First-principles data

A (11-20)-oriented film of KCuTe (≈11-Å-thick layer with the outermost K substituted by Na, indices in the ordered crystal's lattice basis) was studied in HSE, where its ionization potential equals 5.0 eV.
Within GGA-PBEsol, a neutral Rh-on-La antisite in LaRhSn5 (space group P4/mmm) (28-atom cell, from the pure elements) is found to have a defect formation enthalpy ΔH_f of 2.7 eV.
CoPS (cobalt phosphosulfide) (space group P2_1/c) was studied in r²SCAN, where its m_h* (harmonic average over directions) equals 0.343 mₑ.
Within r²SCAN, PtCu4Ga (space group P-3m1) is found to have an E_form of -0.2 eV/atom.